gas-phase reaction AlH3 → AlH2 + H
functional: PBE0-D3(BJ)
Al-H bond distance to the departing ligand in the reactant complex: 1.584 Å
Wiberg-Mayer bond order to the leaving group (total): 0.93
k$_{rel}$ (relaxed force constant) of the bond undergoing dissociation: 212 N/m
net charge on the dissociating ligand in the undissociated reactant from Bader analysis: -0.74 e
D$_e$ (frozen fragment geometries): 349 kJ mol⁻¹

gas-phase reaction AlH2Br → AlHBr + H
functional: PBE0-D3(BJ)
Al-H bond distance to the departing ligand in the reactant complex: 1.574 Å
Wiberg-Mayer bond order to the leaving group (total): 0.90
k$_{rel}$ (relaxed force constant) of the bond undergoing dissociation: 220 N/m
net charge on the dissociating ligand in the undissociated reactant from Bader analysis: -0.72 e
D$_e$ (frozen fragment geometries): 342 kJ mol⁻¹

gas-phase reaction AlHEt2 → AlEt2 + H
functional: PBE0-D3(BJ)
Al-H bond distance to the departing ligand in the reactant complex: 1.596 Å
Wiberg-Mayer bond order to the leaving group (total): 0.91
k$_{rel}$ (relaxed force constant) of the bond undergoing dissociation: 200 N/m
net charge on the dissociating ligand in the undissociated reactant from Bader analysis: -0.75 e
D$_e$ (frozen fragment geometries): 348 kJ mol⁻¹